| crystal | system | theory | remark | areal density of contacts from the film's Zr to the electrode's Mo [per nm²] | shortest length of contacts from the film's Zr to the electrode's Mo [Å] | mean length of contacts from the film's Zr to the electrode's Mo [Å] |
|---|---|---|---|---|---|---|
| a shorted capacitor of polar (Pca21) Hf0.5Zr0.5O2 (001) between Mo(110) electrodes | 8 cation planes thick, ordered alloy, bcc Mo strained to fit the film, single domain, polarization counted from cubic fluorite, with Ge in place of all the outermost cations at its top interface, polarized away from the top interface, at the interface that the polarization points toward | r²SCAN+rVV10 | not checked against measurements; an interface reacted; the film became distorted at an interface; the film reconstructed here | 13.9 | 2.83 | 3.22 |